DFT results

Crystal, Space group, Case, Method, Remark, "Initial-state ΔE_B(La 3d) w.r.t. perfect crystal (avg. of 5 atoms at r = 3.8 Å from defect center, lower-valued of 2 site types at this r) [eV]", "Initial-state ΔE_B(La 3d) w.r.t. perfect crystal (one atom at r = 3.8 Å from defect center, higher-valued of 2 site types at this r) [eV]", "Initial-state shift in La 3d core-electron binding energy (ΔCEBE) from its perfect-crystal value, for a single atom 3.9 Å from the defect center [eV]"
hexagonal La2O3, P-3m1, "Y_La, q = 0", DFT-r2SCAN, "such values missed their lab check, which had only other elements", -0.08, -0.05, 0.02